DFT results

| Formula | Symmetry | Case | Functional | Tensile surface stress averaged over directions [N/m] |
|---|---|---|---|---|
| YBiO$_4$ (yttrium bismuth oxide) | C2/c | (110) slab, O-terminated, with Y beneath | r2SCAN meta-GGA | 0.7 |